Computed values

## CrReO4 [P-43m], N substituting for O, 6.25% N
optB88-vdW results
remark: doubtful: the moment doesn't fit the electron count, so bands are partly filled on this k-mesh
calculated E_gap (HOMO-LUMO): 0.000 eV

## NaRbH2O2 [Pm], neutral interstitial F (F_i), 36-atom supercell, +1% in-plane biaxial strain, (001)-oriented in the ordered crystal's frame
PBE results
calculated max. energy gap near EF: 2.946 eV
calculated E_gap (HOMO-LUMO): 0.000 eV

## Ru2VTa [P4/mmm]
PBEsol results
lattice constant a: 2.925 Å
cell parameter along the c axis: 6.691 Å
mass density: 12.59 g/cc
average nearest-neighbor distance ⟨dNN⟩: 2.600 Å
shortest interatomic distance: 2.535 Å

## Ni3Pd2 [I4/mmm]
SevenNet-l3i5 (machine-learned potential) results
remark: doubtful: it relaxed to a cell whose proportions differ from the given one's by over 8%
B0: 179 GPa

## Al6Cu5Ir [Pmmm], neutral vacancy on the Cu sublattice (V_Cu) (next to 8 Al, 5 Cu and 1 Ir), 24-atom supercell
r²SCAN results
average displacement of first-nearest-neighbor atoms away from the defect site: -0.045 Å
largest displacement magnitude among host-lattice atoms: 0.164 Å

## TiPdSi2 [P21/m]
PBE results
lattice constant a: 4.918 Å
b-axis lattice constant: 3.540 Å
cell parameter along the c axis: 7.008 Å
mass density: 5.740 g/cc
average nearest-neighbor distance ⟨dNN⟩: 2.442 Å
β (conventional cell): 93.77 °

## Ni3Pt2 [C2/m], Zn substitutional on Ni (Zn_Ni) (site 1 of 2), 1 out of 18
PBE results
DOS within ~0.4 eV of EF: 1.405 states/eV per atom
spin polarization around the Fermi energy: -47.29 %
total magnetization of the cell: 14.95 μ_B
maximum site-projected spin moment: 0.744 μ_B

## AuAlGa4In2Sb8 [Cm]
PBE results
ΔEf: -0.1 eV per atom